DFT results

DFT-PBEsol predicts that trigonal Be<sub>3</sub>Hg<sub>3</sub>SeTe<sub>5</sub> (P3m1, trigonal) has a mean atomic volume of 27.1 Å^3/atom.

DFT (r2SCAN) gives Sn3Si2GeN8 (Cm) a mean atomic volume of 11.0 Å^3/atom.

PET-MAD-S 1.6 (machine-learned potential) predicts that rhombohedral Cu<sub>8</sub>In<sub>3</sub>Sn (R3m, rhombohedral) has a VRH shear modulus G of 35.53 GPa, a Hill-averaged Young's modulus of 95.14 GPa, a stiffness matrix element C11 of 150.6 GPa, a stiffness matrix element C12 of 76.32 GPa, a stiffness matrix element C13 of 68.46 GPa and a stiffness matrix element C33 of 158.0 GPa.

AM05 predicts that TiW (P4/mmm) (remark: doubtful: it includes the strain energy of another functional's geometry) has a total-energy difference E − E(ordered Fd-3m) of 122.4 meV per atom.